[r2SCAN+rVV10] CaTi2O4-type MgAl₂O₄, Ni_{Al}, 1 in 20: net spin magnetic moment per cell = 1 μ_B, maximum site-projected spin moment = 0.872 μ_B
[HSE06] Mg₃Hf₂TiN₆, (100)-oriented film, about 13 Å thick (on the ordered crystal's own axes), with Mn for the outermost Mg: computed energy band gap = 0.00 eV
[HISS] Sr₂Ru₃O₈(110) surface (C2/m, no. 12), 16.2 Å film: computed energy band gap = 2.75 eV
[r2SCAN] Pu3Ga (Pm-3m), (111) surface, 10.3 Å film (remark: not the ground state): net spin moment = 4.37 μB per atom
[optB88-vdW] ScHfAu₄(010) surface (C2/m, no. 12), 5.3 Å film: mean density of states in a window of roughly ±0.2 eV centred on EF = 0.770 states/eV per atom
[HSE06] SrCoGe₂(112̄0) surface (R3̄m, no. 166), 8.0 Å film: mean density of states in a window of roughly ±0.2 eV centred on EF = 0.274 states/eV per atom, spin polarisation near the Fermi level = 8.79 %
[r2SCAN] Fe₉Al₇In₅ (P1, no. 1): net spin moment = 0.98 μB per atom
[r2SCAN] La3NPBi (P21/m): atomic volume = 31.3 Å³/atom